Calculated properties

DFT (r2SCAN) run on gallium(III) sulfide (Ga2S3) [C2/m, #12] finished: net magnetization = 0.0 μB/atom
DFT (r2SCAN) run on B2NbNi2V [P21/m, #11] finished: net magnetization = 0.0 μB/atom